According to DD-PBE0, interstitial hydrogen in amorphous Ga₂O₃ (180-atom model no. 6, EF = E_CBM, chemical potential from ½H₂) (remark: a learned potential made the glass; not checked against measurements) has a lowest defect formation energy over all sites, charge state +1 of -0.06 eV and a formation energy at the energetically preferred site for net charge -1, taking only the hydride form for the -1 state of -0.28 eV. According to ωB97M-V//r2SCAN+rVV10, the reaction O-H* + Ru(cymene)(chd) → O-Ru(cymene)(chd·H)* (Ru(cymene)(chd) = (1,3-cyclohexadiene)(p-cymene)ruthenium) at a full inhibitor layer of bis(dimethylamino)dimethylsilane (bound by SiMe2(NMe2)2 + H* → SiC4H12N* + C2H7N; 2.1 per nm²) on a-SiO₂ slab with 4.1 surface OH per nm² (lateral cell area: 1.45 nm²) (remark: not checked against measurements; one patch of a glass that a learned potential made; the slab has a lower form) has a reaction energy to the adsorbed products, relative to the separated reactants of 0.17 eV.